Simulation summary

Compound & Space group & System & Functional & ΔH$_f$ (E$_F$ = E$_{VBM}$ + E$_g$/2) [eV] \\
\hline
CuLa$_3$SiS$_7$ & P6$_3$, No. 173 & P replacing Si, optimal growth conditions for forming the defect & r²SCAN with HSE06 band edges & -0.20 \\